DFT results

InSe3 (P1); r2SCAN+rVV10; one-dimensional r.m.s. amplitude of vibration of indium atoms at 298 K 0.134 angstrom; one-dimensional r.m.s. amplitude of vibration of selenium atoms at 298 K 0.133 angstrom
MnZr6Te2 (P-62m); r2SCAN+SOC; m_orb(Mn) for M ∥ c 0.003 Bohr magnetons; orbital contribution to the Mn magnetic moment with spins oriented along the a axis 0.002 Bohr magnetons
SrIrAl4Si2 (P4/mmm); r2SCAN meta-GGA; electric field gradient V_zz at Ir -7.56 ×10²¹ V/m²; iridium electric field gradient (EFG) asymmetry parameter 0.00
TaMn2Se6 (C2/m); r2SCAN+SOC; Mn orbital moment for magnetization along [−0.70 0 1] 0.029 Bohr magnetons; Ta orbital moment for magnetization along [−0.70 0 1] -0.019 Bohr magnetons; orbital magnetic moment of manganese with spins along the b axis 0.027 Bohr magnetons
IrAl3 (P63/mmc); r2SCAN meta-GGA; electric field gradient V_zz at Ir 10.9 ×10²¹ V/m²; iridium electric field gradient (EFG) asymmetry parameter 0.00; unsigned quadrupole coupling constant (QCC) of Ir 215 MHz; maximum iridium nuclear quadrupole resonance (NQR) frequency 107 MHz
Mg2Sr2As3 (C2/m); r2SCAN+SOC (remark: The undoped crystal's own electrons and holes change the coefficient by 10 μV/K or more up to 10¹⁸ per cm³ at 600 K and up to 10¹⁹ at 900 K, and the second set's often at heavier doping and lower temperature too. Those values hang on the gap, and on giving electrons and holes the same relaxation time. r2SCAN usually makes a gap too narrow. HSE06 gives these bands a gap of 1.00 eV); undoped σ/τ along the least conducting axis at 300 K 8.7e-07 ×10¹⁸ per Ω m s
Au2Pd (C2/m); r2SCAN meta-GGA; first (lowest) plasmon energy 23.00 eV; hyperbolic spectral bandwidth Δ(ħω) 0.00 eV
InCoHf (Cmcm); r2SCAN meta-GGA; mean spins by Hirshfeld partitioning (Co) 0.88 μB
AuCuZr4 (P4/mmm); r2SCAN meta-GGA; unsigned quadrupole coupling constant (QCC) of Au 244 MHz; maximum gold nuclear quadrupole resonance (NQR) frequency 122 MHz
AgHfO5P (C2/c); r2SCAN meta-GGA; root-mean-square displacement of silver atoms along a at 298 K 0.177 angstrom; rms displacement u_rms of Ag along [010] at T = 298 K 0.078 angstrom; rms vibrational amplitude of silver in the c direction at 298 K 0.241 angstrom; root-mean-square displacement of hafnium atoms along a at 298 K 0.079 angstrom; rms displacement u_rms of Hf along [010] at T = 298 K 0.079 angstrom; rms vibrational amplitude of hafnium in the c direction at 298 K 0.067 angstrom
Y2IrIn8 (P4/mmm), 193Ir Mössbauer spectrum; r2SCAN meta-GGA; Ir Mössbauer ΔE_Q 0.57 mm/s; electric field gradient V_zz at Ir 3.70 ×10²¹ V/m²; iridium electric field gradient (EFG) asymmetry parameter 0.00
GaZn3Au (P2_1); r2SCAN meta-GGA; electric field gradient V_zz at Au 11.2 ×10²¹ V/m²; gold electric field gradient (EFG) asymmetry parameter 0.69; unsigned quadrupole coupling constant (QCC) of Au 148 MHz; maximum gold nuclear quadrupole resonance (NQR) frequency 79.4 MHz
Ba3Al2F12 (Pnnm), Ti on Al's site, in the growth that favours it most; r2SCAN with HSE06 band edges; defect formation energy at the valence band maximum (q = 0) 0.09 eV
IrNi2 (Immm); r2SCAN+SOC; m_orb(Ni) for M ∥ c 0.023 Bohr magnetons; m_orb(Ir) for M ∥ c 0.120 Bohr magnetons; orbital magnetic moment of nickel with spins along the b axis 0.059 Bohr magnetons; orbital magnetic moment of iridium with spins along the b axis 0.094 Bohr magnetons
IrRhSr2 (Amm2); r2SCAN meta-GGA; electric field gradient V_zz at Ir 4.95 ×10²¹ V/m²; iridium electric field gradient (EFG) asymmetry parameter 0.87; unsigned quadrupole coupling constant (QCC) of Ir 97.7 MHz; maximum iridium nuclear quadrupole resonance (NQR) frequency 54.6 MHz
GaIn2Ba8 (C2/m); r2SCAN meta-GGA; Curie temperature T_C 146 K; T_MFA 197 K; Curie–Weiss θ 197 K